Computed values

| compound | symmetry | system | functional | remark | result |
|---|---|---|---|---|---|
| β-SiC | - | W-on-Si substitution, defects of charge +2 at 1 × 10²⁰ cm⁻³, no scattering by free electrons or holes | HSE06 (partly with r2SCAN force constants) + T-matrix and Boltzmann transport | the same calculation in r2SCAN missed its lab check on dopants that give free carriers; the defect's scattering is probably a little low; from a small supercell, whose images affect the defect strongly | mean phonon-defect scattering rate from the force-constant change alone (2 THz) 0.15 ns⁻¹; mean phonon-defect scattering rate from the force-constant change alone (3 THz) 0.77 ns⁻¹; mean phonon-defect scattering rate from the force-constant change alone (4 THz) 2.5 ns⁻¹; mean phonon-defect scattering rate from the force-constant change alone (6 THz) 12 ns⁻¹; mean phonon-defect scattering rate from the force-constant change alone (8 THz) 40 ns⁻¹; mean phonon-defect scattering rate from the force-constant change alone (12 THz) 46 ns⁻¹ |
| ZnInGaO4 | R3m | Sb-on-In substitution, ordered structure, +2 charge state, defect concentration 1×10²⁰ cm⁻³, electron-phonon scattering neglected | PBEsol (partly with r2SCAN force constants) + T-matrix and Boltzmann transport | the same calculation in r2SCAN missed its lab check on dopants that give free carriers; the defect's scattering is probably a little low; the real, disordered material conducts heat much less well | mean phonon-defect scattering rate from the force-constant change alone (0.5 THz) 0.012 ns⁻¹; mean phonon-defect scattering rate from the force-constant change alone (1 THz) 0.16 ns⁻¹; mean phonon-defect scattering rate from the force-constant change alone (1.5 THz) 0.75 ns⁻¹; mean phonon-defect scattering rate from the force-constant change alone (2 THz) 3.2 ns⁻¹; mean phonon-defect scattering rate from the force-constant change alone (3 THz) 33 ns⁻¹; mean phonon-defect scattering rate from the force-constant change alone (4 THz) 67 ns⁻¹ |
| ZnO | - | Ge-on-Zn substitution, defects of charge +2 at 1 × 10²⁰ cm⁻³, no scattering by free electrons or holes | r2SCAN + T-matrix and Boltzmann transport | this method missed its lab check on dopants that give free carriers; the defect's scattering is probably a little low; the longest shear waves are probably too slow | mean phonon-defect scattering rate from the force-constant change alone (0.5 THz) 0.016 ns⁻¹; mean phonon-defect scattering rate from the force-constant change alone (1 THz) 0.27 ns⁻¹ |
| β-Ga2O3 | C2/m | H-on-O substitution, threefold-coordinated O site with two tetrahedral Ga neighbors, +1 charge state, free-carrier scattering neglected, defect concentration 1×10²⁰ cm⁻³ | PBEsol (partly with r2SCAN force constants) + T-matrix and Boltzmann transport | the same calculation in r2SCAN missed its lab check on dopants that give free carriers; the defect's scattering is probably a little low; the longest shear waves are probably too slow | mean phonon-defect scattering rate from the force-constant change alone (1 THz) 0.21 ns⁻¹ |
| α-Al2O3 | R-3c | Fe on Al's site, neutral, 5 unpaired electrons, 1e20 defects/cm³ | HSE06 (partly with r2SCAN force constants) + T-matrix and Boltzmann transport | the same calculation in r2SCAN missed its lab check; leaves out scattering by the defect's spin or reorientation | mean phonon-defect scattering rate from the force-constant change alone (2 THz) 0.040 ns⁻¹; mean phonon-defect scattering rate from the force-constant change alone (3 THz) 0.21 ns⁻¹; mean phonon-defect scattering rate from the force-constant change alone (4 THz) 0.74 ns⁻¹; mean phonon-defect scattering rate from the force-constant change alone (6 THz) 6.0 ns⁻¹; mean phonon-defect scattering rate from the force-constant change alone (8 THz) 28 ns⁻¹; mean phonon-defect scattering rate from the force-constant change alone (12 THz) 38 ns⁻¹ |
| zinc-blende GaAs | F-43m | Pb on Ga's site, charge +1, no free-carrier scattering, 1e20 defects/cm³ | PBEsol (partly with r2SCAN force constants) + T-matrix and Boltzmann transport | the same calculation in r2SCAN missed its lab check on dopants that give free carriers; the defect's scattering is probably a little low; from a small supercell, whose images affect the defect strongly | mean phonon-defect scattering rate from the force-constant change alone (0.5 THz) 0.0049 ns⁻¹; mean phonon-defect scattering rate from the force-constant change alone (1 THz) 0.12 ns⁻¹; mean phonon-defect scattering rate from the force-constant change alone (1.5 THz) 1.7 ns⁻¹; mean phonon-defect scattering rate from the force-constant change alone (2 THz) 29 ns⁻¹; mean phonon-defect scattering rate from the force-constant change alone (3 THz) 14 ns⁻¹; mean phonon-defect scattering rate from the force-constant change alone (4 THz) 0.91 ns⁻¹ |
| bixbyite In2O3 | Ia-3 | Si-on-In substitution, 1 × 10²⁰ cm⁻³ defects in the +1 charge state on S6 indium sites, excluding phonon scattering by free carriers | HSE06 (partly with r2SCAN force constants) + T-matrix and Boltzmann transport | the same calculation in r2SCAN missed its lab check on dopants that give free carriers; the defect's scattering is probably a little low | mean phonon-defect scattering rate from the force-constant change alone (0.5 THz) 0.0058 ns⁻¹; mean phonon-defect scattering rate from the force-constant change alone (1 THz) 0.096 ns⁻¹; mean phonon-defect scattering rate from the force-constant change alone (1.5 THz) 0.59 ns⁻¹; mean phonon-defect scattering rate from the force-constant change alone (2 THz) 2.4 ns⁻¹; mean phonon-defect scattering rate from the force-constant change alone (3 THz) 25 ns⁻¹; mean phonon-defect scattering rate from the force-constant change alone (4 THz) 53 ns⁻¹ |
| MgO | Fm-3m | interstitial Zn, charge +2, no free-carrier scattering, 1e20 defects/cm³ | HSE06 (partly with r2SCAN force constants) + T-matrix and Boltzmann transport | the same calculation in r2SCAN missed its lab check on dopants that give free carriers; the defect's scattering is probably a little low | mean phonon-defect scattering rate from the force-constant change alone (2 THz) 660 ns⁻¹; mean phonon-defect scattering rate from the force-constant change alone (3 THz) 620 ns⁻¹; mean phonon-defect scattering rate from the force-constant change alone (4 THz) 560 ns⁻¹; mean phonon-defect scattering rate from the force-constant change alone (6 THz) 350 ns⁻¹; mean phonon-defect scattering rate from the force-constant change alone (8 THz) 210 ns⁻¹; mean phonon-defect scattering rate from the force-constant change alone (12 THz) 320 ns⁻¹ |
| zinc-blende AlAs | F-43m | Se on As's site, charge +1, no free-carrier scattering, 1e20 defects/cm³ | r2SCAN + T-matrix and Boltzmann transport | this method missed its lab check on dopants that give free carriers; the defect's scattering is probably a little low; the change in the bonds probably reaches beyond the atoms calculated | mean phonon-defect scattering rate from the force-constant change alone (0.5 THz) 0.00057 ns⁻¹; mean phonon-defect scattering rate from the force-constant change alone (1 THz) 0.011 ns⁻¹; mean phonon-defect scattering rate from the force-constant change alone (1.5 THz) 0.070 ns⁻¹; mean phonon-defect scattering rate from the force-constant change alone (2 THz) 0.42 ns⁻¹; mean phonon-defect scattering rate from the force-constant change alone (3 THz) 4.4 ns⁻¹; mean phonon-defect scattering rate from the force-constant change alone (4 THz) 2.7 ns⁻¹ |
| cubic BAs | F-43m | interstitial Mg, charge +2, no free-carrier scattering, 1e20 defects/cm³ | HSE06 (partly with r2SCAN force constants) + T-matrix and Boltzmann transport | the same calculation in r2SCAN missed its lab check on dopants that give free carriers; from a small supercell, whose images affect the defect strongly | mean phonon-defect scattering rate from the force-constant change alone (1.5 THz) 0.091 ns⁻¹; mean phonon-defect scattering rate from the force-constant change alone (2 THz) 0.31 ns⁻¹; mean phonon-defect scattering rate from the force-constant change alone (3 THz) 2.0 ns⁻¹; mean phonon-defect scattering rate from the force-constant change alone (4 THz) 12 ns⁻¹; mean phonon-defect scattering rate from the force-constant change alone (6 THz) 85 ns⁻¹; mean phonon-defect scattering rate from the force-constant change alone (8 THz) 89 ns⁻¹ |
| zinc-blende InAs | F-43m | F on As's site, neutral, F relaxed off the site, like an interstitial beside a vacancy, 1e20 defects/cm³ | r2SCAN + T-matrix and Boltzmann transport | this method missed its lab check; the host's gap nearly or wholly closes in this functional; rough, as a distortion around the defect is nearly unstable | mean phonon-defect scattering rate from the force-constant change alone (0.5 THz) 0.76 ns⁻¹; mean phonon-defect scattering rate from the force-constant change alone (1 THz) 83 ns⁻¹; mean phonon-defect scattering rate from the force-constant change alone (1.5 THz) 59 ns⁻¹; mean phonon-defect scattering rate from the force-constant change alone (2 THz) 80 ns⁻¹ |
| Ge | - | substitutional Sn, electrically neutral, 1x10^20 defects/cc | HSE06 (partly with r2SCAN force constants) + T-matrix and Boltzmann transport | the same calculation in r2SCAN missed its lab check | mean phonon-defect scattering rate from the force-constant change alone (0.5 THz) 0.0017 ns⁻¹; mean phonon-defect scattering rate from the force-constant change alone (1 THz) 0.029 ns⁻¹; mean phonon-defect scattering rate from the force-constant change alone (1.5 THz) 0.26 ns⁻¹; mean phonon-defect scattering rate from the force-constant change alone (2 THz) 5.6 ns⁻¹; mean phonon-defect scattering rate from the force-constant change alone (3 THz) 9.2 ns⁻¹; mean phonon-defect scattering rate from the force-constant change alone (4 THz) 3.0 ns⁻¹ |
| diamond cubic Si | Fd-3m | B on Si's site, charge -1, no free-carrier scattering, 1e20 defects/cm³ | HSE06 (partly with r2SCAN force constants) + T-matrix and Boltzmann transport | the same calculation in r2SCAN missed its lab check on dopants that give free carriers | mean phonon-defect scattering rate from the force-constant change alone (1 THz) 0.0050 ns⁻¹; mean phonon-defect scattering rate from the force-constant change alone (1.5 THz) 0.030 ns⁻¹; mean phonon-defect scattering rate from the force-constant change alone (2 THz) 0.12 ns⁻¹; mean phonon-defect scattering rate from the force-constant change alone (3 THz) 1.3 ns⁻¹; mean phonon-defect scattering rate from the force-constant change alone (4 THz) 12 ns⁻¹; mean phonon-defect scattering rate from the force-constant change alone (6 THz) 42 ns⁻¹ |
| AlN | - | P-on-Al substitution, charge state -2, off-center P, free-carrier scattering neglected, defect concentration 1×10²⁰ cm⁻³ | PBEsol (partly with r2SCAN force constants) + T-matrix and Boltzmann transport | the same calculation in r2SCAN missed its lab check on dopants that give free carriers; the defect's scattering is probably a little low | mean phonon-defect scattering rate from the force-constant change alone (2 THz) 18 ns⁻¹; mean phonon-defect scattering rate from the force-constant change alone (3 THz) 270 ns⁻¹; mean phonon-defect scattering rate from the force-constant change alone (4 THz) 66 ns⁻¹; mean phonon-defect scattering rate from the force-constant change alone (6 THz) 190 ns⁻¹; mean phonon-defect scattering rate from the force-constant change alone (8 THz) 200 ns⁻¹; mean phonon-defect scattering rate from the force-constant change alone (12 THz) 160 ns⁻¹ |
| cubic BN | - | P-on-N substitution, electrically neutral, 1x10^20 defects/cc | r2SCAN + T-matrix and Boltzmann transport | this method missed its lab check | mean phonon-defect scattering rate from the force-constant change alone (3 THz) 0.016 ns⁻¹; mean phonon-defect scattering rate from the force-constant change alone (4 THz) 0.051 ns⁻¹; mean phonon-defect scattering rate from the force-constant change alone (6 THz) 0.31 ns⁻¹; mean phonon-defect scattering rate from the force-constant change alone (8 THz) 1.2 ns⁻¹; mean phonon-defect scattering rate from the force-constant change alone (12 THz) 8.1 ns⁻¹; mean phonon-defect scattering rate from the force-constant change alone (16 THz) 47 ns⁻¹ |
| GaN | - | Ru-on-Ga substitution, defects of charge +1 at 1 × 10²⁰ cm⁻³, no scattering by free electrons or holes | PBEsol (partly with r2SCAN force constants) + T-matrix and Boltzmann transport | the same calculation in r2SCAN missed its lab check on dopants that give free carriers; the defect's scattering is probably a little low; from a small supercell, whose images affect the defect strongly | mean phonon-defect scattering rate from the force-constant change alone (1 THz) 0.024 ns⁻¹; mean phonon-defect scattering rate from the force-constant change alone (1.5 THz) 0.14 ns⁻¹; mean phonon-defect scattering rate from the force-constant change alone (2 THz) 0.56 ns⁻¹; mean phonon-defect scattering rate from the force-constant change alone (3 THz) 8.7 ns⁻¹; mean phonon-defect scattering rate from the force-constant change alone (4 THz) 59 ns⁻¹; mean phonon-defect scattering rate from the force-constant change alone (6 THz) 31 ns⁻¹ |
| diamond (C) | - | Cu interstitial, defects of charge +1 at 1 × 10²⁰ cm⁻³, no scattering by free electrons or holes | PBEsol (partly with r2SCAN force constants) + T-matrix and Boltzmann transport | the same calculation in r2SCAN missed its lab check on dopants that give free carriers; from a small supercell, whose images affect the defect strongly; rough, as a distortion around the defect is nearly unstable | mean phonon-defect scattering rate from the force-constant change alone (4 THz) 2400 ns⁻¹; mean phonon-defect scattering rate from the force-constant change alone (6 THz) 290 ns⁻¹; mean phonon-defect scattering rate from the force-constant change alone (8 THz) 180 ns⁻¹; mean phonon-defect scattering rate from the force-constant change alone (12 THz) 130 ns⁻¹; mean phonon-defect scattering rate from the force-constant change alone (16 THz) 230 ns⁻¹; mean phonon-defect scattering rate from the force-constant change alone (24 THz) 240 ns⁻¹ |
| GaP | - | H interstitial, defects of charge -1 at 1 × 10²⁰ cm⁻³, no scattering by free electrons or holes | PBEsol (partly with r2SCAN force constants) + T-matrix and Boltzmann transport | the same calculation in r2SCAN missed its lab check on dopants that give free carriers; the defect's scattering is probably a little low | mean phonon-defect scattering rate from the force-constant change alone (0.5 THz) 0.027 ns⁻¹; mean phonon-defect scattering rate from the force-constant change alone (1 THz) 0.91 ns⁻¹; mean phonon-defect scattering rate from the force-constant change alone (1.5 THz) 140 ns⁻¹; mean phonon-defect scattering rate from the force-constant change alone (2 THz) 45 ns⁻¹; mean phonon-defect scattering rate from the force-constant change alone (3 THz) 49 ns⁻¹ |
| zinc-blende AlP | F-43m | F on P's site, neutral, F relaxed off the site, like an interstitial beside a vacancy, 1e20 defects/cm³ | r2SCAN + T-matrix and Boltzmann transport | this method missed its lab check | mean phonon-defect scattering rate from the force-constant change alone (1 THz) 0.31 ns⁻¹; mean phonon-defect scattering rate from the force-constant change alone (1.5 THz) 2.1 ns⁻¹; mean phonon-defect scattering rate from the force-constant change alone (2 THz) 12 ns⁻¹; mean phonon-defect scattering rate from the force-constant change alone (3 THz) 160 ns⁻¹; mean phonon-defect scattering rate from the force-constant change alone (4 THz) 99 ns⁻¹; mean phonon-defect scattering rate from the force-constant change alone (6 THz) 120 ns⁻¹ |